DFT results

Crystal & Space group & Theory & Remark & Enthalpy of formation [eV per atom] \\
\hline
W4SeTe7 & Pm & PBE+D3(BJ) & - & -0.11 \\
KGe2Br5 & I4/mcm & PBEsol & doubtful: it includes the strain energy of another functional's geometry & -0.99 \\
Mn$_{2}$TaB$_{6}$ & P6/mmm & PBEsol & - & -0.47 \\
Ti$_{4}$GeSi$_{3}$ & R3 & PET-OMat-S (machine-learned potential) & - & -0.52 \\